Computed values

- AcOBr in P4/nmm, (100) surface, 6.4 Å film: r2SCAN+D3(BJ)-ATM calculated direct gap Eg,dir 4.012 eV
- Hf3Nb3TiC7 in Cm: OFR2 N(E) within ~0.4 eV of EF 0.259 states/eV per atom
- Cu5Zn6 intermetallic in Immm: vdW-DF3-opt1 N(E) within ~0.4 eV of EF 0.269 states/eV per atom
- Co2Rh3NiAl6 intermetallic in Immm: DFT (PBEsol) mean Co–neighbor distance (8 nearest neighbors) 2.517 angstrom
- Al4N2PAs in P3m1, (11-20)-oriented surface, 8.8 Å thick film: DFT (PBEsol) E_surf 0.28 J m-2
- lanthanum cadmium aluminum sulfide La3CdAlS7 in P63, neutral Cd self-interstitial, 24-atom supercell: hybrid DFT (HSE06) calculated max. energy gap near EF 1.564 eV, calculated energy of the lowest unoccupied state relative to the highest occupied state 1.202 eV
- LaRh2B2N in I4/mmm: r2SCAN-L N(E) within ~0.2 eV of EF 0.173 states/eV per atom
- antifluorite Mg2Ge in Fm-3m, Ir substituting for Mg, 1 in 32: DFT (r2SCAN) unit cell dimension a 6.342 angstrom, mean dopant–neighbour distance over the 4 closest atoms 2.663 angstrom, relative variation of the volume per atom -1.186 %
- Sc2SbTe in P63/mmc, (11-20)-oriented surface, 8.2 Å thick film: DFT (PBEsol) vacuum work function 4.01 eV
- hafnium ruthenium silicide Hf2RuSi2 in C2/m, Ru-site Mn, 1 of 6 replaced: hybrid DFT (HSE06) N(E) within ~0.4 eV of EF 0.298 states/eV per atom
- HfTiMo2N2 in Pm, neutral Mo-on-Ti antisite, 24-atom cell, from the pure elements: DFT (PBEsol) formation energy E_f 1.89 eV
- YSc5Ni2Zn4 in C2/m: DFT (PBEsol) speed of sound (longitudinal, polycrystalline) 5.141 km s⁻¹, shear sound speed (polycrystalline) 2.748 km s⁻¹, θD from elastic constants 351.6 K
- potassium tetrafluoromanganate(III) in P21/c, (010)-oriented surface, 11.5 Å thick film: r2SCAN+rVV10 electron affinity 4.10 eV
- silver indium hafnium sulfide AgInHfS3 in Cmcm, (110)-oriented surface, 10.5 Å thick film: BLYP calculated Eg 0.99 eV
- U2N3 in P-3m1: PBEsol+SOC N(E) within ~0.2 eV of EF 1.354 states/eV per atom, maximum spin magnetic moment on a single atom 1.189 Bohr magnetons, highest atom-resolved orbital moment mL in absolute value 1.212 Bohr magnetons
- K2NiPbN6O12 in Fm-3, N-site C, 1 of 12 replaced: PBEsol+DMFT largest long-lived d-shell local moment in the paramagnetic state 1.702 Bohr magnetons, largest equal-time local magnetic moment of any d shell 1.805 Bohr magnetons